DFT results

Task: estimate the rSCAN result for Cr$_{3}$Te$_{4}$ (chromium telluride) in No. 148 (remark: doubtful: it includes the strain energy of another functional's geometry).
Answer: formation energy per atom -0.07 eV atom⁻¹